First-principles data

According to DD-RSH-CAM, Nb on Hf's site in monoclinic HfO2 (P21/c) (remark: a charge may not be stable; this method missed its lab check) has a lowest stable net charge of -2 e.
At the r2SCAN with HSE06 band edges level, Cu on Al's site in MgAl2O4 spinel (Fd-3m) (remark: this method missed its lab check) shows a lowest stable net charge of -2 e.